Computed values

LDA (VWN) predicts that W2Ag (space group Fmmm) has a calculated band gap of 0.00 eV.

PET-OMat-S+D3(BJ) (machine-learned potential) predicts that chalcopyrite BeSiN₂ has a mean lattice thermal conductivity at 300 K of 183.5 W/(m K), a lattice thermal conductivity across the c axis at 300 K of 175.9 W/(m K), a lattice thermal conductivity along the c axis at 300 K of 198.8 W/(m K) and a mean lattice thermal conductivity at 300 K with a single isotope of each element of 192.4 W/(m K).